Calculated properties

According to r2SCAN, As$_8$O$_{11}$ [P1] has a heat of formation of -1.2 eV atom⁻¹.
At the r2SCAN level, BaC$_2$N$_2$S$_2$ [Pmn2$_1$] shows a heat of formation of -0.5 eV atom⁻¹.
According to r2SCAN+rVV10, Tl4OF2 [R-3m] has a heat of formation of -1.2 eV atom⁻¹.
At the r2SCAN level, AsH$_2$K [Cm] shows a heat of formation of -0.3 eV atom⁻¹.
According to r2SCAN, CsCuSe [Cmcm] has a heat of formation of -0.8 eV atom⁻¹.
According to r2SCAN+D4, Ge$_3$H$_2$I$_2$Si$_2$ [P$\bar{3}$m1] has a heat of formation of -0.1 eV atom⁻¹.
According to r2SCAN, FeKSe$_2$ [I$\bar{4}$2d] has a heat of formation of -0.9 eV atom⁻¹.
According to r2SCAN, Li$_2$PdSn [F$\bar{4}$3m] has a heat of formation of -0.6 eV atom⁻¹.
According to r2SCAN, F$_2$OTi [P4/mmm] has a heat of formation of -3.5 eV atom⁻¹.
According to optB86b-vdW, Cl$_4$K$_2$Mg [I4/mmm] has a heat of formation of -2.1 eV atom⁻¹.
According to r2SCAN, CdS$_4$SiSr [Ama2] has a heat of formation of -1.3 eV atom⁻¹.
According to r2SCAN, CdO$_6$Pt$_3$ [Cmmm] has a heat of formation of -0.8 eV atom⁻¹.